Simulation summary

When a Sr substitutional on Ba (Sr_Ba) (site 2 of 2) in GaBaGe (P6_3/mmc, #194) (1 in 12) is calculated with GGA-PBEsol, the substitutional energy is 0.1 eV.